Calculated properties

r²SCAN gives W substituting for Cr in Hf2TiCrN4 (I-4m2) (1 in 4) a spin polarisation in the vicinity of the Fermi level of 15.50 %.

r²SCAN gives a (001) film of Co3PtNi2 (with a thickness of about 10 Å) (remark: doubtful) a spin polarisation in the vicinity of the Fermi level of -70.12 %.

GGA-PBEsol gives a (101) film of MnFe2Al3 (slab thickness ca. 8 Å, Miller indices {310} in the underlying cubic lattice, Ga substitution at the outermost Al positions) (remark: doubtful) a spin polarisation in the vicinity of the Fermi level of -47.83 %.

r²SCAN predicts that UFe2P2 (I4/mmm) (remark: doubtful) has a spin polarisation in the vicinity of the Fermi level of -41.67 % and a maximum spin magnetic moment on a single atom of 2.147 μB.

GGA-PBEsol predicts that Ir2Rh3Co5 (P3m1) has a spin polarisation in the vicinity of the Fermi level of -8.17 % and a maximum spin magnetic moment on a single atom of 1.815 μB.

HSEsol predicts that the (110) face of VSnS4 (Imma) (thickness t = 9.8 Å) (remark: doubtful) has a spin polarisation in the vicinity of the Fermi level of 5.08 %.

BEEF-vdW gives U2Ni2In (P4/mbm) (remark: doubtful: the average over energy may be far from the value at the Fermi level itself, and can even change the other way) a spin polarisation in the vicinity of the Fermi level of 61.60 %.

BLYP gives the (110) face of MgMnAu2 (P4/mmm) (thickness t = 6.8 Å) (remark: doubtful) a spin polarisation in the vicinity of the Fermi level of -39.76 %.